Simulation summary

CdZn2S2Se [I-4m2], uniaxial strain ∥ [100]: -1%
functional: PBEsol
lattice constant c: 17.06 Å
density: 4.866 g/cm³
mean distance to the nearest neighbour: 2.384 Å
shortest distance from Zn to its first shell of neighbours: 2.338 Å
longest distance from Zn to its first shell of neighbours: 2.433 Å
mean transverse strain: 0.319 %

HgZn4S5 [R3m], uniaxial strain ∥ [1-100]: -1%
functional: PBEsol
lattice constant c: 47.76 Å
density: 5.093 g/cm³
mean distance to the nearest neighbour: 2.334 Å
shortest distance from Zn to its first shell of neighbours: 2.303 Å
longest distance from Zn to its first shell of neighbours: 2.342 Å
mean transverse strain: 0.311 %

LaAgZn [P-6m2], +2% uniaxial strain along [11-20]
functional: PBE
lattice constant c: 3.643 Å
density: 7.198 g/cm³
mean distance to the nearest neighbour: 2.910 Å
shortest distance from La to its first shell of neighbours: 3.273 Å
longest distance from La to its first shell of neighbours: 3.643 Å
mean transverse strain: -0.818 %

Hf3NbFe8 [P3m1], nonmagnetic calculation
functional: PBE
remark: doubtful
lattice constant c: 7.957 Å

MoP [P63/mmc], -1.5% biaxial strain in the (10-10) plane
functional: PBEsol
lattice constant c: 12.55 Å
density: 7.575 g/cm³
mean distance to the nearest neighbour: 2.417 Å
shortest distance from Mo to its first shell of neighbours: 2.412 Å
longest distance from Mo to its first shell of neighbours: 2.437 Å
strain normal to the (10-10) plane: 1.324 %
experiment: unstrained MoP (hexagonal, P-6m2): density 7.34 g/cm³ (298 K)

Sr3Ti2SnO9 [P4/mmm], uniaxial strain ∥ [100]: -2.4%
functional: PBE
lattice constant c: 12.04 Å
density: 5.439 g/cm³
mean distance to the nearest neighbour: 2.128 Å
shortest distance from O to its first shell of neighbours: 1.952 Å
longest distance from O to its first shell of neighbours: 2.104 Å
mean transverse strain: 0.582 %

r-boron nitride
functional: rVV10
remark: doubtful
lattice constant c: 9.939 Å
experiment: a = 2.504, c = 10 Å (r-BN, 298 K, X-ray structural analysis)

LuTaO4 (lutetium tantalate) [P-4m2], at 12 gigapascals
functional: PBEsol
remark: doubtful
lattice constant c: 5.095 Å
mean distance to the nearest neighbour: 2.061 Å
longest distance from O to its first shell of neighbours: 2.484 Å